DFT results

When the band of the rock of AsH2 bonded to Si (one mode per cell) at the reacting site after the step AsH3(g) → AsH2* + H* (at an adatom and the nearest rest atom (bare Si and bare Si)) on clean Si(111) surface in its 2×2 reconstruction with adatoms (1.5 nm² per periodic cell) is calculated with r²SCAN+rVV10 (remark: not checked against measurements; the product may have lower forms), the infrared intensity (per cell, field normal to the surface) is 0.0 km/mol.
When the V_{P} defect in 3C-gallium phosphide (total magnetic moment 1 μB for q = 0 and 0 μB for q = -1) is calculated with r²SCAN (remark: one charge is never the lowest (negative U); one vibration describes it poorly; from an extrapolated curve; such barriers missed their lab check, and real ones can be far lower), the classical capture barrier from the configuration-coordinate curves (electron capture at charge 0) is 0.08 eV and the classical capture barrier from the configuration-coordinate curves (hole capture at charge -1) is 0.29 eV.
We ran optB88-vdW//rev-vdW-DF2 on Al(N(CH3)2)2F → Al(N(CH3)2)F + N(CH3)2 (all species adsorbed, Ni2Al3(10-11), Al termination) (remark: this method puts whole depositions too far uphill) and found that its reaction energy (each species adsorbed separately) is 0.35 eV.
When an O vacancy with added H and F near the interface of orthorhombic Hf0.5Zr0.5O2(100) on amorphous SiO2 (at a depth of 0.7 Å in orthorhombic Hf0.5Zr0.5O2, measured from interface 1) is calculated with r²SCAN (remark: one site in one model; a lower state of another sort isn't counted; not checked against measurements), the binding energy (positive if bound) relative to a free H atom and a free F atom (charge +2 before and after) is 8.44 eV, the binding energy (positive if bound) relative to a free H atom and a free F atom (Fermi level at the VBM of orthorhombic Hf0.5Zr0.5O2) is 8.44 eV and the binding energy (positive if bound) relative to a free H atom and a free F atom (Fermi level at mid-gap of orthorhombic Hf0.5Zr0.5O2) is 8.44 eV.